Computed values

[r2SCAN linear response, mean field] CoO in P4/nmm: mean-field Néel temperature by linear response = 454 K
[r2SCAN linear response, mean field] CoFeF6 in P21/c, transition: Néel: mean-field Néel temperature by linear response = 593 K
[PBE+U linear response, mean field] AgFeSe2 in Pna21, transition: Néel: mean-field Néel temperature by linear response = 973 K
[r2SCAN linear response, mean field] SrRu2O6 in P-31m, transition: Néel: mean-field Néel temperature by linear response = 820 K